Calculated properties

Calculations on Mg3PtSn (space group C2/m) with r2SCAN yield a Pt-5d N(E_F) per eV per Pt atom of 0.15, a Sn-5s N(E_F) per eV per Sn atom of 0.066 and a Sn-5p N(E_F) per eV per Sn atom of 0.62. With r2SCAN, we obtain for Sr2MnReN4 (space group Pmmn) a Sr-4d N(E_F) per eV per Sr atom of 0.18, a Mn-3d N(E_F) per eV per Mn atom of 0.18, a Re-5d N(E_F) per eV per Re atom of 0.47 and a N-2p N(E_F) per eV per N atom of 0.091.